1. cubic U(BH4)3 (Fm-3c): r2SCAN nearest neighbours (B–H) 1.23 Å, nearest neighbours (U–H) 2.38 Å
2. monoclinic Ba2CuBr6 (P2_1/c): r2SCAN+rVV10 nearest neighbours (Cu–Br) 2.43 Å, nearest neighbours (Ba–Br) 3.25 Å
3. NiCu3 (P2/m): r2SCAN nearest neighbours (Cu–Cu) 2.42 Å, nearest neighbours (Ni–Cu) 2.44 Å
4. tetragonal LaNiPN (P4/nmm): r2SCAN nearest neighbours (P–N) 1.72 Å, nearest neighbours (Ni–P) 2.24 Å, nearest neighbours (La–N) 2.50 Å
5. trigonal NaAgZrCl6 (P-31c): r2SCAN+rVV10 nearest neighbours (Zr–Cl) 2.48 Å, nearest neighbours (Ag–Cl) 2.73 Å, nearest neighbours (Na–Cl) 2.78 Å
6. trigonal CsNpVI6 (P312): r2SCAN+U+rVV10 nearest neighbours (V–I) 2.88 Å, nearest neighbours (Np–I) 3.11 Å, nearest neighbours (Cs–I) 3.77 Å
7. tetragonal Ca2TiPt7P3 (I-4m2): r2SCAN nearest neighbours (Pt–P) 2.29 Å, nearest neighbours (Pt–Pt) 2.77 Å, nearest neighbours (Ti–Pt) 2.77 Å, nearest neighbours (Ca–P) 3.02 Å
8. orthorhombic BaPd2In3 (Cmcm): r2SCAN nearest neighbours (Pd–In) 2.70 Å, nearest neighbours (Ba–In) 3.56 Å
9. tetragonal ZnCrIrO6 (P4_2nm): r2SCAN nearest neighbours (Cr–O) 1.87 Å, nearest neighbours (Ir–O) 1.90 Å, nearest neighbours (Zn–O) 2.01 Å
10. orthorhombic La3NiGa10 (Pmmm): r2SCAN nearest neighbours (Ga–Ga) 2.44 Å, nearest neighbours (Ni–Ga) 2.50 Å, nearest neighbours (La–Ga) 3.21 Å
11. tetragonal PdPtCuSn (I-4m2): r2SCAN nearest neighbours (Pd–Cu) 2.76 Å, nearest neighbours (Pd–Sn) 2.76 Å, nearest neighbours (Pt–Cu) 2.76 Å
12. PuH2CP2O6 (C2/m): r2SCAN+U nearest neighbours (H–C) 1.10 Å, nearest neighbours (P–O) 1.52 Å, nearest neighbours (Pu–O) 2.29 Å